1. CsGeFBr₂ in P2₁/m: vdW-DF2 cell volume per atom 32.5 Å3/atom